DFT results

Zr$_{4}$PbC$_{3}$ [R$\bar{3}$m] by r²SCAN => √⟨v_F²⟩ 5.61 10⁵ m/s, plasma frequency ω$_{p}$ along a 4.51 eV, b-axis plasma frequency 4.51 eV, plasma frequency along the c axis 3.08 eV
Zr$_{4}$Ni$_{2}$N [Fd$\bar{3}$m] by r²SCAN => √⟨v_F²⟩ 1.92 10⁵ m/s, plasma frequency ω$_{p}$ along a 1.90 eV, b-axis plasma frequency 1.90 eV, plasma frequency along the c axis 1.90 eV